| Compound | Space group | Case | Method | Result |
|---|---|---|---|---|
| LiNbO3-type MgSnO3 | - | -3% uniaxial strain along [0001] | PBE | cell volume per atom 12 Å³/atom |
| Zr4Cr2C3N3 | P4mm | no spin | PBE | cell parameter a 3.202 Å; lattice parameter c 13.38 Å; density 6.619 g/cm^3; mean nearest-neighbour (NN) spacing 2.106 Å |